Simulation summary

compound; symmetry; method; calculated energy gap [eV]
KNaS2; P-62m; HSE06 hybrid DFT; 2.2
Ni5Pd4Pt; P4/mmm, No. 123; HSE06 hybrid DFT; 0.0
Mo3(PO4)4; P21/c, No. 14; r2SCAN+U; 1.4
CrCl3·6H2O; C2/c, No. 15; HSE06 hybrid DFT; 4.6
YMn4Se8; R-3m, No. 166; HSE06 hybrid DFT; 0.0
Nb4Rh5As5; I-4; HSE06 hybrid DFT; 1.5
BaAu10In2; Fmmm, No. 69; r2SCAN meta-GGA; 0.0
RaMnF4; Cmc21, No. 36; HSE06 hybrid DFT; 5.0
Ba2Nb2O7; Cmc21, No. 36; HSE06 hybrid DFT; 4.3
Gd2PoS2; P-3m1; HSE06 hybrid DFT; 2.2
Cs2CaSnBr6; Fm-3m, No. 225; HSE06 hybrid DFT; 3.9
C6H16Cl6N4O4Re; P-1, No. 2; HSE06 hybrid DFT; 3.1